Simulation summary

r2SCAN gives an O atom (bonded to 1 In, 1 Ga and 1 Zn; 2.69 Å from the defect) at an O vacancy holding one H (charge +1; as H on metal; the missing O was bonded to 2 In, 1 Ga and 1 Zn; nearest metals Ga at 1.7 Å, Zn at 2.0 Å, In at 2.6 Å, In at 2.9 Å and Ga at 3.2 Å) in InGaZnO₄ in a low-density amorphous state at 5.53 g/cm³ (remark: such values missed their lab check; a learned potential made the glass) a C_Q(¹⁷O) of 5.60 MHz and a quadrupolar asymmetry parameter ηQ of 0.89.